{"compound": "half-Heusler ScNiSb", "space_group": "F-43m", "system": "+1.5% biaxial strain in the (001) plane", "method": "DFT (PBEsol)", "mass per unit volume [g/cm³]": 6.665, "⟨dNN⟩ [Å]": 2.633, "min. Ni–1NN distance [Å]": 2.633, "longest Ni bond length in the first coordination shell [Å]": 2.633, "perpendicular strain ε⊥ along the (001) normal [%]": -0.839}
{"compound": "NaLiCo2O4", "space_group": "R-3m, rhombohedral", "system": "1 + 1 superlattice", "method": "DFT (PBEsol)", "mass per unit volume [g/cm³]": 5.108, "⟨dNN⟩ [Å]": 1.989, "lattice parameter a [Å]": 2.854, "c-axis lattice parameter [Å]": 29.29, "average distance from Li to its 6 nearest neighbors [Å]": 2.098, "average distance from Na to its 6 nearest neighbors [Å]": 2.312}